First-principles data

MoNbS3Se [Cm], P dopant on a Se site (next to 3 Mo), 1 in 6; LDA (remark: doubtful: it includes the strain energy of another functional's geometry); substitutional energy 1.2 eV
KGeTe3 [P-1]; HSEsol+SOC; electron effective mass m* 0.57 m0
RuCuBr6 [C2/m], two-dimensional crystal, 1 layer; rVV10; largest atomic spin magnetic moment 1.227 μB
CdZnGeO4 [Cm]; DD-PBE0; calculated largest eigenvalue gap in the neighborhood of the Fermi level 2.706 eV; calculated gap between the highest occupied and lowest unoccupied levels 2.706 eV
Al3TiSc4 [P4/mmm], neutral Ti-on-Al antisite (site 1 of 3), 32-atom cell; HSEsol; density of states within about 0.4 eV of the Fermi energy 0.447 states/eV per atom; spin polarisation in the vicinity of the Fermi level -17.88 %; total magnetization of the cell 15.15 μB; largest atomic spin magnetic moment 2.014 μB
In2Cu17 [R-3m], Li dopant on a Cu site (14-fold site), 1 in 34; PBEsol; substitutional energy -0.5 eV
CuO (100) [I4/m], 10.3 Å film; r2SCAN; density of states within about 0.2 eV of the Fermi energy 0.576 states/eV per atom
LaY3O6 [R-3]; r2SCAN; electron effective mass m* 0.49 m0
Ag2MgCa3 [P4/mmm]; HSE06; density of states within about 0.4 eV of the Fermi energy 0.620 states/eV per atom
Cu2HgSnTe4 [I-42m], Mn substituting for Sn, 1 in 4; N12; total magnetization of the cell 2.999 μB; largest atomic spin magnetic moment 3.288 μB
TlNiGaF6 [P312], (11-20) surface, 5.2 Å film; PBEsol+DMFT; maximum dynamically screened moment of a d shell in the paramagnetic state 1.939 μB; largest instantaneous d-electron local moment 1.955 μB
YZrSb [I4/mmm], Ga substituting for Sb, 1 in 10; r2SCAN; substitutional energy 1.3 eV
Ga3FeMg2 [P63/mmc], neutral Mg-on-Fe antisite, 36-atom cell, from the pure elements; r2SCAN; E_form 0.4 eV
Ba3Au4 [Immm]; HSE06; calculated band gap 0.0 eV
Hf2CN (110) [P4/nmm], 9.1 Å film; mBEEF; density of states within about 0.2 eV of the Fermi energy 0.137 states/eV per atom
AlPd8 (001) [I4/mmm], 3.9 Å film; vdW-DF (remark: doubtful: it includes the strain energy of another functional's geometry); surface energy σ 1.4 J/m2